wurtzite AlN in which Zn replaces 12.5% of the cations and 4.17% of the N sites are left vacant for charge compensation, cell and ions relaxed to zero stress, single Al₄₂Zn₆N₄₆ SQS cell
functional: r²SCAN
open-circuit longitudinal sound velocity along the c axis: 10.07 km s⁻¹

wurtzite Al₀.₇₅Sc₀.₂₅N:Zr with 6.25% cation-site substitution and 2.08% of cation sites vacant for charge compensation, (0001) film, +2% biaxial strain, one Al₃₂Sc₁₂Zr₃N₄₈ SQS
functional: PBEsol
remark: not checked against measurements
open-circuit longitudinal sound velocity along the c axis: 7.96 km s⁻¹

wurtzite GaN with Y on 8.33% of the cation sites, (0001) film at -2% biaxial strain, one quasi-random Ga44Y4N48 cell
functional: r2SCAN+rVV10
remark: not checked against measurements
open-circuit longitudinal sound velocity along the c axis: 7.80 km s⁻¹

wurtzite Al0.75Sc0.25N with B on 12.5% of the cation sites, stress-free, one quasi-random Al30Sc12B6N48 cell
functional: r2SCAN+rVV10
open-circuit longitudinal sound velocity along the c axis: 9.33 km s⁻¹